Simulation summary

Calculations on a substrate-free HfO2 film with a thickness of 12 cation layers, cut parallel to the (101) plane of the polar Pca21 crystal (c-axis polarization, per 36 Å² cell: 1 extra OH⁻ on the positive side, 1 extra H⁺ on the negative side) with r2SCAN+rVV10 (remark: not checked against measurements; sensitive to the arrangement of H; the k-mesh can miss a band edge) yield an Eea relative to the bulk conduction-band edge (positively polarised face) of 1.47 eV and an electron affinity (EA) based on the bulk conduction band edge, on the face with negative polarisation charge of 1.07 eV.
Calculations on a free-standing (100) slab of monoclinic (P21/c) ZrO2 with 6 cation layers (peroxide-type oxygen adsorption on both sides, 1 O per side per 28 Å² cell) with HSE06 on r2SCAN+rVV10 geometries (remark: not checked against measurements; the k-mesh can miss a band edge) yield an electron affinity from the bulk CBM, averaged over both surfaces of 3.42 eV.
Calculations on a free-standing (001) slab of monoclinic (P21/c) Hf0.5Zr0.5O2 with 4 cation layers (Hf/Zr/Hf/Zr plane sequence, 2 O replaced per side per 27 Å² cell, with 2 F for every O removed) with r2SCAN+rVV10 (remark: not checked against measurements; the k-mesh can miss a band edge) yield an electron affinity χ referenced to the bulk CBM on the side with the higher vacuum level of 5.16 eV and an electron affinity from the bulk CBM at the surface with the lower vacuum level of 5.11 eV.